Calculated properties

1. rhombohedral CdF₆Ir in R3̄, No. 148: HISS calculated E_g 3.32 eV